Simulation summary

amorphous-phase InGaZnO₄, Ga atom (bonded to 4 O; 3.48 Å from the defect) at interstitial H (charge -1; as H on metal; nearest metals Ga at 1.5 Å, Zn at 2.3 Å, Ga at 2.5 Å, Ga at 2.9 Å and Zn at 3.0 Å) by HSE06 on r²SCAN geometries (remark: such values missed their lab check; a learned potential made the glass; the structure isn't a minimum in HSE06; usually not the lowest form at this charge) -> gallium-71 quadrupolar coupling C_Q -12.6 MHz